Simulation summary

Within LDA, a sheet of HfNbS2Te2 (space group P2/m) (1 layer) is found to have a density of states within about 0.2 eV of the Fermi energy of 0.606 states/eV per atom.
A (1 1 0)-oriented surface of Nb-Ir compound NbIr8 (space group I4/mmm) (5.8 Å slab) was studied in PBEsol, where its density of states within about 0.2 eV of the Fermi energy equals 1.214 states/eV per atom.
A (001) surface slab of Ta-Rh compound TaRh2 (thickness t ≈ 12 Å) was studied in PBEsol, where its density of states within about 0.2 eV of the Fermi energy equals 0.550 states/eV per atom.
Within HSE06, a (1 0 0)-oriented surface of La-Zn-Al compound LaZnAl (space group C2/m) (7.6 Å slab) is found to have a density of states within about 0.2 eV of the Fermi energy of 0.564 states/eV per atom.
Within BEEF-vdW, the (100) surface of Ta5Cr (space group Cmmm) (9.2 Å film) is found to have a density of states within about 0.2 eV of the Fermi energy of 1.204 states/eV per atom.
Within HSE06, the V-Cr compound VCr2 (space group I4/mmm) is found to have a density of states within about 0.2 eV of the Fermi energy of 0.379 states/eV per atom and an average band velocity magnitude at E_F of 6.743 10⁵ m/s.
The (100) surface of Au2Al (space group Pnma) (6.8 Å film) was studied in SOGGA, where its density of states within about 0.2 eV of the Fermi energy equals 0.399 states/eV per atom.
Within HSE06, the (001) surface of Ir5Rh4 (space group I4/mmm) (5.7 Å film) (remark: doubtful) is found to have a density of states within about 0.2 eV of the Fermi energy of 0.872 states/eV per atom.
VTeSe4 (space group C2/m) was studied in r2SCAN+SOC, where its density of states within about 0.2 eV of the Fermi energy equals 0.247 states/eV per atom, its largest atomic spin magnetic moment equals 1.612 μB and its maximum absolute m_orb over all atomic sites equals 0.037 μB.
A (1 0 0)-oriented surface of Fe-Ni compound Fe2Ni5 (space group C2/c) (10.9 Å slab) was studied in HSE06, where its density of states within about 0.2 eV of the Fermi energy equals 0.276 states/eV per atom, its spin polarization near the Fermi level equals -22.23 % and its largest atomic spin magnetic moment equals 3.388 μB.
Within PBEsol, a (1 0 0)-oriented surface of UVC2 (uranium vanadium carbide) (space group Pnma) (13.8 Å slab) is found to have a density of states within about 0.2 eV of the Fermi energy of 1.003 states/eV per atom and a spin polarization near the Fermi level of 12.90 %.
Within HSE06, a (11-20)-oriented surface of Fe-Pt-Ni compound Fe2PtNi (space group R-3m) (3.9 Å slab) is found to have a density of states within about 0.2 eV of the Fermi energy of 0.283 states/eV per atom, a spin polarization near the Fermi level of -13.99 % and a largest atomic spin magnetic moment of 3.348 μB.
Within PBEsol, a (1 0 0)-oriented surface of CaMnNiP2 (calcium manganese nickel phosphide) (space group I-4m2) (7.5 Å slab) is found to have a density of states within about 0.2 eV of the Fermi energy of 0.624 states/eV per atom, a spin polarization near the Fermi level of -12.56 % and a largest atomic spin magnetic moment of 2.560 μB.
A (11-20) surface slab of BaYZn2Ge2 (barium yttrium zinc germanide) (thickness ≈ 8 Å, indices referred to the ordered cell, Cd substituted for the outermost Zn) was studied in PBEsol, where its density of states within about 0.2 eV of the Fermi energy equals 0.750 states/eV per atom.
Within PBEsol, a (1 0 1)-oriented surface of Ru-Rh-Al compound Ru4RhAl5 (space group P4/mmm) (8.7 Å slab) is found to have a density of states within about 0.2 eV of the Fermi energy of 0.767 states/eV per atom.
Within r2SCAN+SOC, a (10-10)-oriented surface of Ca-Pt-Ga-Sn compound Ca3PtGa3Sn2 (space group P-62m) (12.5 Å slab) is found to have a density of states within about 0.2 eV of the Fermi energy of 0.466 states/eV per atom.